First-principles data

crystal  system  method  remark  log10 of the equilibrium fractional coverage by the intact molecule, ignoring reactions (250 °C)
amorphous SiO2 with 4.1 OH per nm²  H2O adsorbed on a full inhibitor layer of methanesulfonic acid (bound by MeSO3H + OH* → CH3SO3* + H2O; 3.4 per nm²), 1.45 nm² cell, gas at 10 Pa  transition-state theory on rev-vdW-DF2//r2SCAN+rVV10  r2SCAN+rVV10 missed its lab check on layers' densities and losses; one patch of a glass that a learned potential made; the slab has a lower form  -6.4
amorphous Si3N4 with surface densities of 4.3 NH2 and 4.3 NH per nm²  HfCl4 adsorbed on a full inhibitor layer of 1,2-ethanedithiol (bound by ethanedithiol + NH2* → C2H5S2* + NH3; 3.4 per nm²), 1.16 nm² periodic slab, gas held at 10 Pa  transition-state theory on ωB97M-V//r2SCAN+rVV10  not checked against measurements; one patch of a glass that a learned potential made; the reference layer relaxed to a lower form; the slab has a lower form; with estimated vibrations  -1.5